First-principles data

Crystal & Space group & System & Theory & Surface energy [J/m²] \\
\hline
SrGa4 & I4/mmm, tetragonal & (100) surface plane, 6.6 Å thick & PET-OMAD-S (machine-learned potential) & 0.7 \\